First-principles data

- CdZnSn2Sb4 [I-4, #82], calculated at 600 K: r2SCAN+rVV10 median mean free path Λ of thermal energy carriers 79 nm, median speed of heat-carrying phonons 1.8 km/s, median heat-carrier lifetime 40 ps
- CaMnGe [P4/nmm]: r2SCAN (remark: may be too low, without LO-TO splitting) maximum phonon frequency 240 cm⁻¹